PbOsF₆ (space group R3̄) / r2SCAN / magnetic moment per atom 0.25 μB/atom
NiO₂ (space group P6₃mc), biaxially strained by +1.5% in the (0001) plane, cell otherwise fixed / rVV10 (remark: doubtful: it relaxed to a cell whose proportions differ from the given one's by over 8%) / total energy per atom referenced to zero strain 5.774 meV per atom / half-trace of the in-plane stress tensor (compression negative) 5.959 GPa
Be₄Te₃S (space group Pm) / HSE06+D3 / volume per atom 21.7 Å³ per atom
Co₂N (space group Pnnm) / LDA / D(E) averaged from about 0.2 eV below to about 0.2 eV above EF 0.855 states/eV per atom
LiB (space group P63/mmc) / PET-OMat-S (machine-learned potential) / volume per atom 10.8 Å³ per atom
FeAl₂Si (space group P6₃/mmc) / PBEsol / compression modulus 156 GPa
Pt₃Au₆ZnHg₂ (space group Cmm2), biaxially strained by -2% in the (100) plane / r2SCAN / volume per atom 17.0 Å³ per atom
SrScZn₄ (space group Pmmm) / HSE06 / volume per atom 20.8 Å³ per atom